First-principles data

DFT (LDA) gives tetragonal AlMg4 (space group I4/m) a volume of 20.4 Å³ per atom.
Experimentally, Ga2O3 (C2/m) has a band gap of 4.98 eV. DFT-r2SCAN predicts that orthorhombic Ga2O3 (space group Pnma) has a calculated band gap of 2.17 eV.